{"formula": "Cu1 Mg1 Zn1 Zr1", "sg": "No. 216", "xc": "DFT (r2SCAN)", "⟨q_Bader⟩(Mg) [e]": 1.56, "⟨q_Bader⟩(Zr) [e]": 1.27, "⟨q_Bader⟩(Cu) [e]": -1.48, "⟨q_Bader⟩(Zn) [e]": -1.35}
{"formula": "Ba3 S2 Se1", "sg": "No. 71", "xc": "r2SCAN+rVV10", "V/N [Å^3/atom]": 33.8}
{"formula": "Ag1 In2 La1", "sg": "No. 139", "xc": "DFT (r2SCAN)", "width of the hyperbolic region [eV]": 0.00, "average interband ε₂ between 800 and 2500 nm": 49}
{"formula": "Ba1 F1 O4 Re1", "sg": "No. 12", "xc": "DFT (r2SCAN)", "hull distance [meV atom⁻¹]": 80, "E_coh [eV per atom]": 5.67, "density ρ [g/cm³]": 4.69, "formation energy with SOC [eV per atom]": -2.539}